NiRhZnGa (F$\bar{4}$3m) was studied in r2SCAN, where its density equals 9.75 g/cm3, its cohesion energy equals 4.08 eV per atom and its electronic DOS g(E$_F$) equals 0.51 per eV per atom. NaZnP (P4/nmm) (start: HSE06) was studied in GW (G0W0 from HSE06), where its calculated band-gap energy equals 2.19 eV. BaGdCuSe$_3$ (Cmcm) was studied in r2SCAN+rVV10, where its magnetic moment per atom equals 0.00 μB per atom. Within r2SCAN+rVV10, Rb3Na3MgS4 (P63mc) is found to have an average volume per atom of 26.8 Å^3/atom.